perovskite BaTiO3 with 7 Ca for Ba in 8 formula units (one quasi-random cell, stress-free) was studied in r2SCAN+rVV10 (remark: not checked against measurements), where its energy relative to 0.125 perovskite BaTiO3 + 0.875 perovskite CaTiO3 equals 93.3 meV per formula unit.